DFT results

When In substituting for Li in beta-LiAl [Fd-3m] (1 in 16) is calculated with PBE, the electronic DOS in a window of about ±0.4 eV centered on the Fermi energy is 0.220 states/eV per atom.

We ran PBEsol on a neutral N interstitial in RuPt [P-6m2] (36-atom cell) and found that its electronic DOS in a window of about ±0.4 eV centered on the Fermi energy is 1.257 states/eV per atom.

We ran r2SCAN on Ge substituting for Si (GeSi) (next to 2 Pd, 5 Si, 2 Ti and 3 Zr) in monoclinic Zr$_{2}$TiPdSi$_{4}$ [Pm] (12.5% Ge-doped) and found that its electronic DOS in a window of about ±0.4 eV centered on the Fermi energy is 0.412 states/eV per atom.

We ran vdW-DF-C09 on tetragonal CaNiGeH [P4/nmm] and found that its electronic DOS in a window of about ±0.4 eV centered on the Fermi energy is 0.381 states/eV per atom.

We ran MS2 on the neutral O interstitial (O$_\text{i}$) in Cr3Si-type Mo$_{3}$Si (32-atom simulation cell) and found that its electronic DOS in a window of about ±0.4 eV centered on the Fermi energy is 0.455 states/eV per atom.

We ran PBE on W substituting for Ti (WTi) (site 1 of 2) in rhombohedral Ti$_{2}$NbTa$_{2}$C$_{5}$ [R3m] (16.7% W-doped) and found that its electronic DOS in a window of about ±0.4 eV centered on the Fermi energy is 0.309 states/eV per atom.

When monoclinic ordered HfS$_{0.5}$Se$_{0.5}$Te [Cm] is calculated with PBE+D3(BJ), the electronic DOS in a window of about ±0.4 eV centered on the Fermi energy is 0.199 states/eV per atom.

When a neutral Ti self-interstitial (Ti$_\text{i}$) in trigonal TiS$_{2}$ [P$\bar{3}$m1] (27-atom simulation cell) is calculated with r2SCAN+rVV10, the electronic DOS in a window of about ±0.4 eV centered on the Fermi energy is 0.363 states/eV per atom.

When KPb2 [Fd-3m] is calculated with PBEsol (remark: doubtful: the k-mesh, or the interpolation on it, may be too coarse), the electronic DOS in a window of about ±0.4 eV centered on the Fermi energy is 0.387 states/eV per atom.

We ran r2SCAN+rVV10 on monoclinic Al$_{13}$Os$_{4}$ [C2/m] and found that its electronic DOS in a window of about ±0.4 eV centered on the Fermi energy is 0.229 states/eV per atom.

We ran PBEsol on tetragonal CuNiZn$_{2}$Al$_{8}$ [P422] and found that its electronic DOS in a window of about ±0.4 eV centered on the Fermi energy is 0.304 states/eV per atom and its mixing energy relative to NiZnAl$_{4}$ and CuZnAl$_{4}$ in the I422 structure is -7.072 meV atom⁻¹.

When trigonal WMo$_{2}$ [P$\bar{3}$m1] is calculated with r2SCAN, the electronic DOS in a window of about ±0.4 eV centered on the Fermi energy is 0.527 states/eV per atom.

We ran r2SCAN on a neutral Ag monovacancy (VAg) (site 2 of 4) in monoclinic Ag$_{9}$In$_{2}$Sn [P2/m] (24-atom simulation cell) and found that its electronic DOS in a window of about ±0.4 eV centered on the Fermi energy is 0.303 states/eV per atom.

When IrO2 [Pa-3] is calculated with PBE, the electronic DOS in a window of about ±0.4 eV centered on the Fermi energy is 0.625 states/eV per atom.

We ran LDA on C substituting for N (next to 6 Zr) in HfZr2N3 [P-3m1] (16.7% C) and found that its electronic DOS in a window of about ±0.4 eV centered on the Fermi energy is 0.291 states/eV per atom.

We ran PBEsol on a neutral Pd vacancy in PtPdSi2 [P21/m] (32-atom cell) and found that its electronic DOS in a window of about ±0.4 eV centered on the Fermi energy is 0.254 states/eV per atom.